Calculations on Mg3ZnSe2S2 (Cmm2) (1 + 1 superlattice) with DFT (r2SCAN) yield a median of the optical transition energies of 6.991 eV.
With G0W0+BSE, we obtain for GeSe2 (I-42d, No. 122) a median of the optical transition energies of 5.407 eV.